Computed values

Task: estimate the r2SCAN+rVV10 result for the band of the O-H stretch of hydrogen-bonded OH bonded to Si (the higher in wavenumber of 2 such; one mode per cell) at the reacting site before the step O-H* + Si(nPr)(OMe)3 → O-Si(OMe)3* + C3H8 on a-SiO2 (4.1 OH/nm²) (1.5 nm² cell) (remark: one small patch, and a learned potential made the glass).
Answer: mean length of the stretching bonds 0.972 Å, Cartesian force constant between the bond's two atoms (along the bond) 44.4 eV/Å² and hydrogen-bond length from H to O 1.90 Å

Q: What does rev-vdW-DF2 give for the band of the symmetric Ti-Cl stretch of Cl bonded to Ru and Ti (mixed with the Ru-Cl stretch of Cl bonded to Ru and Ti; one mode per cell) at the reacting site before the step TiCl3* → TiCl2* + Cl* (earlier: TiCl4 dissociates at its bond to Cl) on Ru(0001) with no preadsorbed species (1.0 nm² cell)?
A: The mean length of the stretching bonds is 2.326 Å.

Task: estimate the rev-vdW-DF2 result for the band of the C-C stretch of CH2 bonded to C and Ru (mixed with the C-C stretch of CH3 bonded to C; the lower in wavenumber of 2 such; one mode per cell) at the reacting site after the step Ru(dmbd)(CO)3 → Ru(dmbd)(CO)2* + CO (dmbd = 2,3-dimethylbutadiene) on β-Si3N4(0001) with surface densities of 6.0 nm⁻² for NH2 and 6.0 nm⁻² for NH (1.5 nm² cell) (remark: the product may have lower forms).
Answer: mean length of the stretching bonds 1.449 Å

Q: What does rev-vdW-DF2 give for the band of the Si-O stretch of O bonded to Ga and Si (one mode per cell) at the reacting site after the step O-SiH2(NHtBu)* + H2O → O-SiH2(OH)* + tBuNH2 (earlier: SiH2(NHtBu)2 binds at O-H and loses NHtBu as tBuNH2) on amorphous InGaZnO4 with 6.9 OH per nm² (1.2 nm² cell) (remark: one small patch, and a learned potential made the glass; the product may have lower forms)?
A: The mean length of the stretching bonds is 1.626 Å.

Task: estimate the r2SCAN+rVV10 result for the band of the symmetric Ga-C stretch of CH3 bonded to Ga (one mode per cell) at the reacting site after the step Ga(CH3)3(g) → Ga(CH3)2* + CH3* (at two bonded surface atoms (bare Si and bare Si)) on Si(110) with adsorbed H covering the rest of the surface (1.3 nm² cell) (remark: the product may have lower forms).
Answer: mean length of the stretching bonds 1.969 Å and Cartesian force constant between the bond's two atoms (along the bond) 11.2 eV/Å²

Task: estimate the rev-vdW-DF2 result for the band of the Mo-O stretch of O bonded to Mo (mixed with the bend of OH bonded to Si; one mode per cell) at the reacting site after the step O-H* + MoO2Cl2 → O-MoO2Cl* + HCl on fully OH-covered Si-face 4H-SiC(0001) surface (one OH on each surface Si) (1.0 nm² cell) (remark: an idealized termination; the product may have lower forms).
Answer: mean length of the stretching bonds 1.704 Å

Task: estimate the DFT (PBEsol) result for the band of the O-H stretch of hydrogen-bonded OH bonded to two Hf (the higher in wavenumber of 2 such; one mode per cell) at the reacting site after the step N-H* + MoO2Cl2 → N-MoO2Cl* + HCl on aminated monoclinic-phase HfO2(001) surface with 3.8 nm⁻² bridging NH2 plus 3.8 nm⁻² bridging OH (1.1 nm² cell) (remark: the product may have lower forms).
Answer: mean length of the stretching bonds 1.029 Å

Task: estimate the DFT (PBEsol) result for the band of the Hf-Cl stretch of Cl bonded to Hf (the higher in wavenumber of 2 such; one mode per cell) at the reacting site after the step HfCl4 → HfCl3* + Cl* on bare InAs(110) (1.6 nm² cell) (remark: the product may have lower forms).
Answer: mean length of the stretching bonds 2.282 Å

Q: What does DFT (PBEsol) give for the band of the O-H stretch of hydrogen-bonded OH bonded to Al and Hf (one mode per cell) at the reacting site after the step O-H* + HfCl4 → O-HfCl3* + HCl on OH/H-terminated AlN(10-10) (one OH on each surface Al, one H on each surface N) (0.9 nm² cell) (remark: the product may have lower forms)?
A: The mean length of the stretching bonds is 1.000 Å.

Task: estimate the r2SCAN+rVV10 result for the band of the symmetric C-H stretch of CH3 bonded to N (2 modes per cell) at the reacting site after the step SiMe3(NMe2) → SiMe3* + NMe2* on bare GaN(10-10) (1.0 nm² cell) (remark: the product may have lower forms).
Answer: mean length of the stretching bonds 1.102 Å and Cartesian force constant between the bond's two atoms (along the bond) 27.1 eV/Å²

Q: What does rev-vdW-DF2 give for the band of the symmetric Si-C stretch of CH3 bonded to Mo and Si (one mode per cell) at the reacting site after the step SiHMe3 → SiMe3* + H* on Mo(110) with no preadsorbed species (1.1 nm² cell) (remark: the product may have lower forms)?
A: The mean length of the stretching bonds is 1.928 Å.

Q: What does rev-vdW-DF2 give for the band of the O-H stretch of hydrogen-bonded OH bonded to three Al (the higher in wavenumber of 2 such; one mode per cell) at the reacting site after the step O-H* + HfCl4 → O-HfCl3* + HCl on hydroxyl-covered α-Al2O3(1-102) with terminal OH at 4.1/nm² and bridge-bonded OH at 4.1/nm² (1.2 nm² cell) (remark: the product may have lower forms)?
A: The mean length of the stretching bonds is 1.035 Å.